Simulation summary

Task: estimate the DFT-PBEsol result for interstitial O at the asymmetric 86° grain boundary (8 -9 1 5)/(4 -3 -1 -15) in hcp Ru (site ranked 3 of 143 from the most stable by a learned potential, 0.97 solute atoms per nm²) (remark: not checked against measurements).
Answer: segregation energy from its most stable site in bulk Ru (negative if bound) -2.08 eV